Simulation summary

crystal  symmetry  functional  calculated band gap Eg [eV]
Na7Ni3Al10O24  Amm2  r2SCAN meta-GGA  0.8